Ba2Sr5Sb3O2 (space group I4/mmm) was studied in r2SCAN+rVV10, where its number of 5p electrons per barium atom in filled states equals 6.0, its occupied Ba 5p band centre relative to EF equals -14.80 eV, its number of 5s electrons per antimony atom in filled states equals 1.8, its occupied Sb 5s band centre relative to EF equals -9.68 eV, its number of 5p electrons per antimony atom in filled states equals 4.9 and its occupied Sb 5p band centre relative to EF equals -2.85 eV.
Sc2GaSn (space group P21/m) was studied in r2SCAN meta-GGA, where its number of 3d electrons per scandium atom in filled states equals 1.8, its occupied Sc 3d band centre relative to EF equals -1.45 eV, its number of 4s electrons per gallium atom in filled states equals 1.2, its occupied Ga 4s band centre relative to EF equals -6.35 eV, its number of 4p electrons per gallium atom in filled states equals 2.6 and its occupied Ga 4p band centre relative to EF equals -2.32 eV.
Ni4Zn3Sn (space group I4/mmm) was studied in r2SCAN meta-GGA, where its number of 3d electrons per nickel atom in filled states equals 9.1, its occupied Ni 3d band centre relative to EF equals -1.90 eV, its number of 3d electrons per zinc atom in filled states equals 10, its occupied Zn 3d band centre relative to EF equals -7.56 eV, its number of 5s electrons per tin atom in filled states equals 1.5 and its occupied Sn 5s band centre relative to EF equals -8.82 eV.
Within r2SCAN+rVV10, CoPdSb6 (space group C2/m) is found to have a number of 3d electrons per cobalt atom in filled states of 8.0, an occupied Co 3d band centre relative to EF of -2.20 eV, a number of 4d electrons per palladium atom in filled states of 9.2, an occupied Pd 4d band centre relative to EF of -4.40 eV, a number of 5s electrons per antimony atom in filled states of 1.7 and an occupied Sb 5s band centre relative to EF of -9.77 eV.
Within r2SCAN meta-GGA, Ba2YOsO6 (space group Fm-3m) is found to have a number of 5p electrons per barium atom in filled states of 5.9, an occupied Ba 5p band center relative to the valence band maximum of -12.27 eV, a number of 4d electrons per yttrium atom in filled states of 1.3, an occupied Y 4d band center relative to the valence band maximum of -3.93 eV, a number of 5d electrons per osmium atom in filled states of 5.2 and an occupied Os 5d band center relative to the valence band maximum of -4.54 eV.
Within r2SCAN meta-GGA, DyFe6Ge6 (space group Cmcm) is found to have a number of 4p electrons per germanium atom in filled states of 2.9 and an occupied Ge 4p band centre relative to EF of -4.09 eV.
Within r2SCAN meta-GGA, Ti4Te5S (space group C2/m) is found to have a number of 3p electrons per sulfur atom in filled states of 4.5 and an occupied S 3p band centre relative to EF of -6.23 eV.
Within r2SCAN meta-GGA, SrMgAu2Si2 (space group P-3m1) is found to have a number of 5d electrons per gold atom in filled states of 9.6, an occupied Au 5d band centre relative to EF of -5.65 eV, a number of 3p electrons per silicon atom in filled states of 3.6 and an occupied Si 3p band centre relative to EF of -3.19 eV.
Within r2SCAN meta-GGA, Bi3O2F5 (space group Pnma) is found to have a number of 6s electrons per bismuth atom in filled states of 1.8, an occupied Bi 6s band center relative to the valence band maximum of -7.59 eV, a number of 6p electrons per bismuth atom in filled states of 1.1, an occupied Bi 6p band center relative to the valence band maximum of -3.67 eV, a number of 2p electrons per oxygen atom in filled states of 5.0 and an occupied O 2p band center relative to the valence band maximum of -2.03 eV.
Nb4Ga2N (space group Pbam) was studied in r2SCAN meta-GGA, where its number of 2p electrons per nitrogen atom in filled states equals 3.9 and its occupied N 2p band centre relative to EF equals -6.07 eV.
Sr5Ir (space group Pmma) was studied in r2SCAN meta-GGA, where its number of 5d electrons per iridium atom in filled states equals 8.9 and its occupied Ir 5d band centre relative to EF equals -1.68 eV.
Within r2SCAN meta-GGA, filled skutterudite YbCo4P12 is found to have a number of 5d electrons per ytterbium atom in filled states of 2.2, a number of 4f electrons per ytterbium atom in filled states of 13.8, an occupied Yb 4f band centre relative to EF of -0.84 eV, a number of 3d electrons per cobalt atom in filled states of 7.9, an occupied Co 3d band centre relative to EF of -3.22 eV and a number of 3p electrons per phosphorus atom in filled states of 3.4.
NbCoB4 (space group P6/mmm) was studied in r2SCAN meta-GGA, where its number of 4d electrons per niobium atom in filled states equals 4.1, its occupied Nb 4d band centre relative to EF equals -4.75 eV, its number of 3d electrons per cobalt atom in filled states equals 7.9, its occupied Co 3d band centre relative to EF equals -2.49 eV, its number of 2p electrons per boron atom in filled states equals 2.5 and its occupied B 2p band centre relative to EF equals -6.40 eV.
LaCe2RhPd2Pb3 (space group Amm2) was studied in r2SCAN meta-GGA, where its number of 4f electrons per cerium atom in filled states equals 1.2, its occupied Ce 4f band centre relative to EF equals -0.27 eV, its number of 4d electrons per rhodium atom in filled states equals 8.4, its occupied Rh 4d band centre relative to EF equals -2.16 eV, its number of 4d electrons per palladium atom in filled states equals 9.2 and its occupied Pd 4d band centre relative to EF equals -3.33 eV.
Ti2AuIn (space group P4/mmm) was studied in r2SCAN meta-GGA, where its number of 3d electrons per titanium atom in filled states equals 2.9, its occupied Ti 3d band centre relative to EF equals -1.50 eV, its number of 5d electrons per gold atom in filled states equals 9.5, its occupied Au 5d band centre relative to EF equals -5.17 eV, its number of 5s electrons per indium atom in filled states equals 1.3 and its occupied In 5s band centre relative to EF equals -6.30 eV.
Within r2SCAN+rVV10, RbHI (space group C2/m) is found to have a number of 4p electrons per rubidium atom in filled states of 6.0, an occupied Rb 4p band center relative to the valence band maximum of -9.55 eV, a number of 1s electrons per hydrogen atom in filled states of 1.0, an occupied H 1s band center relative to the valence band maximum of -5.29 eV, a number of 5p electrons per iodine atom in filled states of 5.8 and an occupied I 5p band center relative to the valence band maximum of -0.42 eV.
Within r2SCAN meta-GGA, LaCu6Au6 (space group Immm) is found to have a number of 5d electrons per gold atom in filled states of 9.7 and an occupied Au 5d band centre relative to EF of -4.74 eV.
FeNi15Cu4 (space group P4/mmm) was studied in r2SCAN meta-GGA, where its number of 3d electrons per iron atom in filled states equals 6.6, its occupied Fe 3d band centre relative to EF equals -3.62 eV, its number of 3d electrons per nickel atom in filled states equals 8.8, its occupied Ni 3d band centre relative to EF equals -2.05 eV, its number of 3d electrons per copper atom in filled states equals 9.7 and its occupied Cu 3d band centre relative to EF equals -3.09 eV.
Within r2SCAN meta-GGA, Ta12O29 (space group C2/m) is found to have a number of 5d electrons per tantalum atom in filled states of 2.4, an occupied Ta 5d band centre relative to EF of -7.25 eV, a number of 2p electrons per oxygen atom in filled states of 4.9 and an occupied O 2p band centre relative to EF of -6.31 eV.
BiInF4 (space group I41/amd) was studied in r2SCAN meta-GGA, where its number of 5p electrons per indium atom in filled states equals 0.5, its occupied In 5p band center relative to the valence band maximum equals -4.85 eV, its number of 2p electrons per fluorine atom in filled states equals 5.6 and its occupied F 2p band center relative to the valence band maximum equals -4.77 eV.
C8H24Ge4MnN2S10 (space group I-4) was studied in r2SCAN+rVV10, where its number of 3p electrons per sulfur atom in filled states equals 4.6 and its occupied S 3p band center relative to the valence band maximum equals -2.51 eV.
Within r2SCAN meta-GGA, Cr2Pd8As (space group Immm) is found to have a number of 3d electrons per chromium atom in filled states of 4.8, an occupied Cr 3d band centre relative to EF of -1.62 eV, a number of 4d electrons per palladium atom in filled states of 9.3, an occupied Pd 4d band centre relative to EF of -2.85 eV, a number of 4s electrons per arsenic atom in filled states of 1.6 and an occupied As 4s band centre relative to EF of -12.36 eV.
Within r2SCAN meta-GGA, TiTaNb2C4 (space group P2/m) is found to have a number of 3d electrons per titanium atom in filled states of 2.7, an occupied Ti 3d band centre relative to EF of -3.79 eV, a number of 5d electrons per tantalum atom in filled states of 3.6, a number of 4d electrons per niobium atom in filled states of 3.9, a number of 2p electrons per carbon atom in filled states of 3.3 and an occupied C 2p band centre relative to EF of -4.37 eV.
TiCuSiP (space group P4/nmm) was studied in r2SCAN meta-GGA, where its number of 3p electrons per phosphorus atom in filled states equals 4.0 and its occupied P 3p band centre relative to EF equals -4.58 eV.